DFT results

Task: estimate the r²SCAN ΔSCF result for an O atom (of a hydroxyl; neighbours Zn at 2.01 Å (which has 4 O), Zn at 2.03 Å (4 O), Zn at 2.10 Å (4 O); H at 0.977 Å; 0.98 Å from the defect) at interstitial H (charge -1; as a hydroxyl; nearest metals In at 2.3 Å, Zn at 2.4 Å, Zn at 2.5 Å, Zn at 2.5 Å and Zn at 2.6 Å) in amorphous indium zinc oxide with an atomic In:Zn ratio of 1:5 (remark: a learned potential made the glass; metals trap two of the electrons, and in HSE06 such forms are almost never as stable as charge +1; without the cell's charged background, about 0.2 eV higher per unit of positive charge).
Answer: O 1s binding energy relative to the average for oxygen in the defect-free film 1.47 eV

Task: estimate the ωB97X-D3(BJ) result for gaseous IrO2H2⁻ (triplet, anion of: dihydridodioxoiridium) (remark: a ground state's spin is unsure).
Answer: distance from central Ir to ligand O 1.791 Å, distance from central Ir to ligand H 1.579 Å, H–Ir–H interatomic angle 85 °, H-Ir-O bond angle (min.) 89 °, θ_max(H–Ir–O) 123 ° and O–Ir–O interatomic angle 138 °

Q: What does r²SCAN give for an O atom (bonded to 2 Ga and 2 Zn; 3.72 Å from the defect) at interstitial H (charge +1; as a hydroxyl; nearest metals Ga at 2.4 Å, Zn at 2.4 Å, In at 3.1 Å, Ga at 3.3 Å and Ga at 3.3 Å) in low-density amorphous InGaZnO4 (5.24 g/cm³) (remark: not checked against measurements; a learned potential made the glass; without the cell's charged background, about 0.2 eV higher per unit of positive charge; with the core hole its sign may differ)?
A: The initial-state O 1s binding energy relative to the average for oxygen in the defect-free film is 0.56 eV and the initial-state oxygen 1s core-electron binding energy minus that of the same atom without the defect is -0.07 eV.

Task: estimate the optB88-vdW//rev-vdW-DF2 result for Ru(Me-amd)2(CO)2 adsorbed on Ru/Si-terminated CsCl-type RuSi(110) (Me-amd: N,N'-dimethylacetamidinate) (remark: the same calculation in rev-vdW-DF2 missed its lab check on binding energies).
Answer: harmonic Gibbs free energy of adsorption at 10 Pa and 200 °C 0.41 eV, harmonic Gibbs free energy of adsorption at 10 Pa and 300 °C 0.74 eV and harmonic Gibbs free energy of adsorption at 10 Pa and 400 °C 1.06 eV